First-principles data

1. ferroelectric orthorhombic (Pca2_1) Hf0.5Zr0.5O2(111) sandwiched between short-circuited Rh(111) electrodes, 6 cation planes thick, ordered alloy, fcc Rh strained to fit the film, abrupt single-domain model, polarization counted from cubic fluorite, with 1 O added for each outermost cation at its top interface, polarized toward the top interface: LDA on r2SCAN+rVV10 geometries (remark: not checked against measurements; includes any change in the interface's reconstruction) ΔE vs. stoichiometric interface (ref. O2, 0 K, no correction) -2.17 eV per O added
2. shorted thin-film capacitor of wurtzite-structured Al0.67Sc0.33N(0001) with Ti-terminated TiN(111) as top and bottom electrodes, 8 cation planes thick, ordered alloy with zigzag chains of the rarer cation, rock-salt TiN strained to fit the film, single domain, with 1/3 O added for each outermost cation at its top interface, polarized toward the top interface: PBEsol on r2SCAN+rVV10 geometries (remark: not checked against measurements; the electrode is strained by up to 5.6%; includes any change in the interface's reconstruction) ΔE vs. stoichiometric interface (ref. O2, 0 K, no correction) -4.86 eV per O added